Simulation summary

| Compound | Symmetry | System | Theory | Result |
|---|---|---|---|---|
| Fe1 Mo6 O36 Y17 | P1 | - | r2SCAN+U | G-modulus 60 GPa; modulus of elasticity 160 GPa |
| TaSe2 | P-62c | (0001) surface | r2SCAN+D4 | surface energy per unit area 0.1 J/m^2 |
| Al25 Co21 Cu6 Ge2 | R-3m | - | r2SCAN meta-GGA | mass per unit volume 6.34 g cm⁻³; energy relative to competing phases 51 meV/atom; cohesive energy of the solid 4.49 eV per atom; density of states at the Fermi energy 0.30 per eV per atom |
| Ga2 Ti1 Zn1 (113) | P4₂/mmc | - | r2SCAN meta-GGA | surface energy per unit area 1.4 J/m^2 |
| La3Cu3As4 | I-43d | - | HSE06 hybrid DFT | calculated band gap 0.9 eV |
| Al1 As2 In3 Sb2 | C2 | - | HSE06 hybrid DFT | calculated band gap 0.8 eV |
| Bi2 O1 Sc4 | I4/mmm | - | r2SCAN meta-GGA | mass per unit volume 6.90 g cm⁻³; energy relative to competing phases 104 meV/atom; cohesive energy of the solid 4.72 eV per atom; density of states at the Fermi energy 0.52 per eV per atom |
| N1 Na1 S25 Ta4 Ti9 | P3 | - | r2SCAN meta-GGA | G-modulus 17 GPa; modulus of elasticity 42 GPa |